DFT results

[r²SCAN] BaMg6Al2 (P4/mmm): reflectivity (450 nm) = 71 %, reflectivity (550 nm) = 70 %, reflectivity (633 nm) = 73 %, reflectivity (650 nm) = 72 %
[r2SCAN+U+rVV10] V3O7 (Pmmn): effective mass of holes in the a direction = 3.1 mₑ
[r²SCAN] C15 EuRh2: formation energy per atom = -0.5 eV atom⁻¹
[r2SCAN+rVV10] La6NiAs2 (P-62m): magnetic moment per atom = 0.0 μ_B/atom
[r²SCAN] MgAu5Zn (P4/mmm): Drude plasma frequency = 7.54 eV, root-mean-square Fermi velocity = 11.7 ×10⁵ m/s, λ × ρ_0 = 10.5 ×10⁻¹⁶ Ω m², min. plasma freq. = 6.93 eV, max. plasma freq. = 7.83 eV, ρλ product along the best axis = 10.0 ×10⁻¹⁶ Ω m²
[r2SCAN+rVV10] Sr2SnS3 (C2/c): conduction-band effective mass along b = 0.16 mₑ, electron mass 7° off the [10−1] direction = 1.0 mₑ, electron mass 20° off the [101] direction = 2.0 mₑ
[r²SCAN] CaPd2Bi (Pmmn): N(E_F) including spin-orbit coupling = 0.46 per eV per atom
[r2SCAN+rVV10] C12H22N4O2 (Fdd2): N 2p orbital occupancy per atom = 3.4, barycentre of the filled part of the N 2p band referenced to the valence band edge E_v = -4.87 eV
[r²SCAN] PrZnGa (P63/mmc): cell volume per atom = 22 Å3/atom
[r²SCAN] Co2Sn3 (C2/c): C11 = 162 GPa, C12 = 68.4 GPa, C13 = 75.7 GPa, C22 = 99.5 GPa, C23 = 73.3 GPa, C33 = 143 GPa
[r²SCAN] BaSr2Zn6 (P6/mmm): N(E_F) = 0.74 per eV per atom
[r²SCAN] Sr2Ni4GeSb3 (P-4m2): reflectivity (450 nm) = 30 %, reflectivity (550 nm) = 42 %, reflectivity (633 nm) = 51 %, reflectivity (650 nm) = 52 %
[r²SCAN] Zr4NiZn (I422): Drude plasma frequency = 3.32 eV, root-mean-square Fermi velocity = 2.64 ×10⁵ m/s, λ × ρ_0 = 12.9 ×10⁻¹⁶ Ω m², min. plasma freq. = 3.10 eV, max. plasma freq. = 3.71 eV, ρλ product along the best axis = 11.0 ×10⁻¹⁶ Ω m²
[r2SCAN+U+rVV10] Ba2VBr6 (P21/c): Ba 5p orbital occupancy per atom = 6.0, barycentre of the filled part of the Ba 5p band referenced to the valence band edge E_v = -12.63 eV, V 3d orbital occupancy per atom = 3.7, barycentre of the filled part of the V 3d band referenced to the valence band edge E_v = -0.74 eV, Br 4p orbital occupancy per atom = 5.7, barycentre of the filled part of the Br 4p band referenced to the valence band edge E_v = -2.74 eV
[r²SCAN] LaCr2Si2C (P4/mmm) (remark: metallic, and in good metals electrons carry most of the heat): K/μ = 1.40, speed of sound (longitudinal) = 6.96 km/s, transverse sound velocity = 4.21 km/s, average sound velocity = 4.65 km/s, Debye temp. = 562 K, minimum lattice thermal conductivity = 1.4 W m⁻¹ K⁻¹
[r²SCAN] chalcopyrite ZnSiP2: conduction-band effective mass = 0.36 mₑ; vs experiment: electron mass = 0.11 m_e (300 K, Hall effect)